We ran DFT (PBEsol) on hexagonal VZr₆Sb₂ (No. 189) and found that its bulk modulus B is 116 GPa.
We ran r2SCAN meta-GGA on hexagonal NiPdFe (No. 187) and found that its bulk modulus B is 188 GPa.
When rhombohedral TiIn₃Sc₃Se₈ (No. 166) is calculated with DFT (PBEsol), the bulk modulus B is 42 GPa.
We ran r2SCAN meta-GGA on monoclinic ordered Y₂Se₀.₅Te₂.₅ (No. 12) (cell parameters taken from Y₄STe₅) and found that its bulk modulus B is 38 GPa.
We ran HSE06 hybrid DFT on Sc2ZrIn (P4/mmm) and found that its bulk modulus B is 76 GPa.
We ran HSE06 hybrid DFT on orthorhombic Ga₂Ba₃Ge₂ (No. 71) and found that its bulk modulus B is 36 GPa.
We ran PET-OMat-S (machine-learned potential) on cubic PdRuP (No. 216) and found that its bulk modulus B is 205 GPa.
We ran DFT (PBEsol) on tetragonal Ni₃Fe (No. 139) and found that its bulk modulus B is 224 GPa.
We ran DFT (PBEsol) on Zn2ScPN4 (I-4) and found that its bulk modulus B is 175 GPa.
We ran MACE-MPA-0 (machine-learned potential) on monoclinic NbBiO₄ (No. 13) and found that its bulk modulus B is 115 GPa.
When MgHg3S2Se2 (R3m) is calculated with r2SCAN meta-GGA, the bulk modulus B is 54 GPa.
When orthorhombic GaAlIn₆P₈ (No. 38) is calculated with MACE-MPA-0 (machine-learned potential), the bulk modulus B is 74 GPa.
We ran PET-OMat-S (machine-learned potential) on monoclinic NiCuAg₂Co₂ (No. 12) and found that its bulk modulus B is 133 GPa.
We ran PET-OMat-S (machine-learned potential) on hexagonal CuMn₄C₂As (No. 187) and found that its bulk modulus B is 160 GPa.
When rhombohedral PdRaCl₆ (No. 166) is calculated with DFT (PBEsol), the bulk modulus B is 25 GPa.
When orthorhombic Cu₃Ni₅ (No. 65) is calculated with DFT (PBEsol), the bulk modulus B is 206 GPa.
When A15 AuNb₃ is calculated with DFT (PBEsol), the bulk modulus B is 201 GPa.
We ran MACE-MPA-0 (machine-learned potential) on rhombohedral Al₄AgPt₂Ru (No. 166) and found that its bulk modulus B is 169 GPa.
When hexagonal Cu₅Pd (No. 189) is calculated with r2SCAN meta-GGA, the bulk modulus B is 165 GPa.
We ran PET-OMAD-S+D3(BJ) (machine-learned potential) on trigonal AlPGeS (No. 156) (cell parameters taken from AlPSiS) and found that its bulk modulus B is 59 GPa.
We ran PET-OMat-S (machine-learned potential) on tetragonal MoTa₅Si₄ (No. 83) and found that its bulk modulus B is 208 GPa.
When orthorhombic MgAg₂I₄ (No. 65) is calculated with PET-OMAD-S+D3(BJ) (machine-learned potential), the bulk modulus B is 36 GPa.
When tetragonal ordered GaP₀.₂Sb₀.₈ (No. 82) (external pressure of 3 GPa) is calculated with DFT (PBEsol), the bulk modulus B is 71 GPa.
We ran r²SCAN+rVV10 on cubic CS₂ (No. 205) and found that its bulk modulus B is 7 GPa.